{"formula": "8-formula-unit SrTiO3 perovskite supercell with 1 Ga substituted for Ti and 1 F for O", "case": "lowest arrangement found, stress-free, space group Pm, pseudocubic axes a ≤ b ≤ c", "xc": "PBEsol", "remark": "not checked against measurements; the cell is polar, so this may be a frozen ferroelectric's response; its symmetry isn't settled; omits the quantum motion that keeps real SrTiO3 non-polar; includes local shifts around the defects", "ionic polarisation using formal charges [μC cm⁻²]": 11.2}
{"formula": "polar orthorhombic (Pca21) ZrO2 with Mg on 3.12% of the cation sites and compensating vacancies on 1.56% of the O sites", "case": "(001) film at 0% biaxial strain, one quasi-random Zr31MgO63 cell, uniform polarization reversal with oxygen crossing the cation planes, through Pbcm", "xc": "r2SCAN+rVV10", "remark": "not checked against measurements", "polarization switching barrier [meV per formula unit]": 127.2, "ΔE between final and initial polarization states, E_final − E_initial, with dopants kept on their original sites [meV per formula unit]": 0.0, "½ΔP on switching, c-axis component [μC cm⁻²]": 65.6}
{"formula": "baddeleyite-type hafnium(IV) oxide", "case": "Be incorporated on the Hf sublattice (Be_Hf), charge -2, atom: Hf with 7 O at 2.02 to 2.28 Å and 1 Be at 2.61 Å, 2.6 Å from the defect", "xc": "HSE06 ΔSCF on r2SCAN geometries", "remark": "such values missed their lab check, which had only other elements; the frozen core may make Hf's shifts 10 to 20% too large", "Hf 4f binding energy shift with respect to the pristine bulk [eV]": -0.34}
{"formula": "amorphous Si3N4, surface groups: 4.3 NH2/nm² + 4.3 NH/nm²", "case": "(benzene)(1,3-cyclohexadiene)ruthenium adsorbed on a full inhibitor layer of acetic acid (bound by AcOH + NH2* → C2H3O2* + NH3; 4.3 per nm²), less one molecule per cell,, 1.16 nm² cell, gas at 10 Pa", "xc": "transition-state theory on rev-vdW-DF2//r2SCAN+rVV10", "remark": "not checked against measurements; one patch of a glass that a learned potential made; the slab has a lower form; with estimated vibrations", "log10 of the equilibrium site occupancy (fraction of sites) by the intact molecule at 250 °C, neglecting reactions": -7.9}
{"formula": "gas-phase reaction Al(EtCp)(CH3)2 → Al(cyclo[C(CH2CH2)CHCHCHCH])(CH3) + CH4", "xc": "ωB97M-V//PBE0-D3(BJ)", "remark": "this method missed its lab check on main-group barriers", "ΔH‡_298 (single step) [kJ mol⁻¹]": 212.6}
{"formula": "gaseous ZnMe2(PMe3)", "case": "name: dimethyl(trimethylphosphine)zinc", "xc": "ωB97X-D3(BJ)", "net atomic charge of zinc in the Hirshfeld scheme [e]": 0.36, "Hirshfeld fragment charge per coordinated methyl group [e]": -0.30, "Hirshfeld charge on the trimethylphosphine ligand [e]": 0.23}
{"formula": "nickel monosilicide", "sg": "Pnma", "case": "random substitution of silicon by germanium, 6.2 per 100 lattice sites, or 12% of the Si sites, atoms at rest, averaged over directions", "xc": "r2SCAN + Kubo-Greenwood on PBEsol geometries", "remark": "not checked against measurements; the extrapolation to zero broadening is over 20% unsure; may be somewhat high, as the method gives the perfect crystal a resistivity too", "residual electrical resistivity [micro-ohm cm]": 3.4, "specific residual resistivity of the defects ρ0/c [μΩ cm per % of sites]": 0.54}
{"formula": "the gas-phase reaction CH3C(CH3)2CH3 → CH3C(CH2)(CH3)CH3 + H", "xc": "a collision-limit estimate on CCSD(T)//PBE0-D3(BJ) with Lindemann falloff", "remark": "not checked against measurements", "log k upper limit (base 10, k in s⁻¹) at 300 °C and 100 Pa N2": -20.5}